We ran r²SCAN on r²SCAN+rVV10 geometries on a surface Zr atom (bonded to 6 O, and to F of the adsorbate; 1.1 Å below the adsorbate-free surface's top heavy atom; one of 2 alike) beside intact adsorbed hexafluorobutadiene on bare m-ZrO<sub>2</sub>(-111) surface (coverage 0.75 per nm²) (remark: at best metastable, as a reacted form is lower) and found that its Bader effective charge of zirconium in the ground state is 2.66 e, its net Bader charge of the core-ionized zirconium atom, core-hole charge included is 2.69 e and its range (max − min) of Zr 3d5/2 shifts over like atoms in the initial-state approximation is 0.19 eV.